| Compound | Space group | Case | Functional | Remark | Result |
|---|---|---|---|---|---|
| HfO2 | No. 29 | Zr–Sr complex (Zr_Hf–Sr_Hf) | r2SCAN | the host may rearrange around Sr_Hf–Zr_Hf(+1); the host may rearrange around Sr_Hf(+1) | pair binding energy (Sr_Hf• + Zr_Hf× ⇌ (Sr_Hf-Zr_Hf)•, > 0 is attractive) 0.01 eV |
| monoclinic ZrO2 | - | Ti–Mg complex (Ti_Zr–Mg_Zr) | PBE0 | the host may rearrange around Mg_Zr–Ti_Zr(+2); the host may rearrange around Mg_Zr(+1) | pair binding energy (Mg_Zr• + Ti_Zr• ⇌ (Mg_Zr-Ti_Zr)••, > 0 is attractive) -0.22 eV |
| HfZrO4 | Pc | La on Zr's site next to Si on Hf's site, an ordered alloy | PBE0 | the host may rearrange around La_Zr–Si_Hf(+1) | pair binding energy (La_Zr× + Si_Hf• ⇌ (La_Zr-Si_Hf)•, > 0 is attractive) 0.90 eV |
| 4H-SiC | - | C–Si complex (C_i–Si_C) | HSE06 | Si_C–C_i(+2) has rearranged away from the named sites | pair binding energy (EF = Ev + Eg/2, > 0 is attractive) 2.66 eV |
| monoclinic Ga2O3 | - | H–Mg complex (H_i–Mg_Ga) | r2SCAN | - | pair binding energy (Mg_Ga× + H_i• ⇌ (Mg_Ga-H_i)•, > 0 is attractive) 0.33 eV; pair binding energy (Mg_Ga′ + H_i• ⇌ (Mg_Ga-H_i)×, > 0 is attractive) 0.65 eV |
| alpha-quartz SiO2 | - | Li–Zr complex (Li_i–Zr_Si) | r2SCAN | the host may rearrange around Zr_Si–Li_i(-1); the host may rearrange around Li_i(-1) | pair binding energy (Zr_Si× + Li_i′ ⇌ (Zr_Si-Li_i)′, > 0 is attractive) 1.24 eV |